{"formula": "3R-MoSSe", "xc": "PET-MAD-S 1.6+D3(BJ) (machine-learned potential)", "volume [Å³ per atom]": 19.1}
{"formula": "LaYH₂O₄", "sg": "Pm, no. 6", "case": "(1+1) SL", "xc": "r2SCAN", "volume [Å³ per atom]": 12.2}